Computed values

formula	symmetry	system	method	work function [eV]
RuFe₃Sr₄O₁₂	P4/mmm	(110) facet, outermost layer Sr₄O₄, subsurface Fe₃RuO₈	DFT (r2SCAN)	2.83
Ag3Sb	Pmmn	(010) surface, ending in AgSb over 2 Ag	DFT (r2SCAN)	4.65
V₆ZrP₄	P6̄m2	(112̄0) facet, outermost layer P, subsurface 2 V	DFT (r2SCAN)	3.83
GaAuCu₂Te₄	I4̄2m	(102) facet, outermost layer GaAuCu2Te4, subsurface GaAuCu2Te4	r²SCAN+rVV10	5.20
GaCr₂N	P6₃/mmc	(101̄1) facet, outermost layer N, subsurface Ga	DFT (r2SCAN)	4.70
Al₈Cu₄Tb	I4/mmm	(101) facet, outermost layer half a plane of Al, subsurface TbCu₂Al₂	DFT (r2SCAN)	4.12
Ti₄YCa₃O₁₂	Pm	(100) facet, outermost layer 2 O, subsurface O, CaYTi₂, O, 2 O, 2 O and O	DFT (r2SCAN)	2.76
GaCuPd₂Sc₄	R3̄m	(112̄0) facet, outermost layer GaCuPd2Sc4, subsurface GaCuPd2Sc4	DFT (r2SCAN)	3.67
Zr₃Te₄	C2/m	(101̄) facet, outermost layer Te, subsurface Zr	r²SCAN+rVV10	4.09
Al₂Co₃B₂	Cmmm	(010) facet, outermost layer Al, subsurface Co	DFT (r2SCAN)	3.49
SnIn₆Mg₅	Immm	(001) facet, outermost layer Mg, subsurface MgIn₂	DFT (r2SCAN)	3.97
AgCu₇	Fm3̄m	(110) facet, outermost layer 4 Cu, subsurface Cu₃Ag	DFT (r2SCAN)	4.42